Computed values

Bi2 La4 S9 [Pnma], Ho at the La position (HoLa), site 4c at 0.05 0.25 0.24; r2SCAN+rVV10 with HSE06 band edges (remark: 4f levels left out); transition level (2+/0) above Ev 0.29 eV; transition level (2+/0) below Ec 1.42 eV
SrSc2O4 [Pnma], Sc on Sr's site; HSE06 (remark: further charges may be stable); donor level (+/0) above Ev 4.48 eV; donor level (+/0) below Ec 0.67 eV
CsGaSe3 [P21/c], Sb on Se's site, site 4e at 0.05 0.68 0.86; r2SCAN+rVV10 with HSE06 band edges (remark: further charges may be stable); transition level (+/-) above Ev 0.88 eV; transition level (+/-) below Ec 1.85 eV
Cs1 Hg1 Li1 Te2 [I4̄m2], Hg-on-Cs antisite defect (HgCs); DD-RSH-CAM; transition level (+/-) above Ev 0.62 eV; transition level (+/-) below Ec 1.33 eV
O6 Pd1 Sr3 Zn1 [R3̄c], H interstitial defect (Hᵢ); HSE06; donor level (+/0) above Ev 2.28 eV; donor level (+/0) below Ec 1.54 eV; acceptor level (0/-) above Ev 2.87 eV; acceptor level (0/-) below Ec 0.95 eV
monoclinic Ba₂MgSi₂O₇, Mg vacancy defect (VMg); r2SCAN with HSE06 band edges; double donor level (2+/+) above Ev 1.11 eV; double donor level (2+/+) below Ec 5.14 eV; double acceptor level (-/2-) above Ev 2.60 eV; double acceptor level (-/2-) below Ec 3.65 eV
Ge1 H3 K1 [P2₁/m], Ge vacancy defect (VGe); HSE06; transition level (2+/0) above Ev 1.27 eV; transition level (2+/0) below Ec 1.84 eV
Ba1 Cu2 O2 [I4₁/amd], Fe at the Cu position (FeCu); r2SCAN with HSE06 band edges; double donor level (2+/+) above Ev 0.41 eV; double donor level (2+/+) below Ec 2.17 eV; donor level (+/0) above Ev 1.50 eV; donor level (+/0) below Ec 1.09 eV